{"compound": "(311)-oriented tetragonal ErIr₂Pt surface", "space_group": "P4/mmm", "method": "PBEsol", "surface energy γ [J m-2]": 2.1}
{"compound": "double-layer TaNiTe₅", "method": "r2SCAN+rVV10", "remark": "this method failed a lab check: work of separation", "work of separation W_sep [J m-2]": 0.350}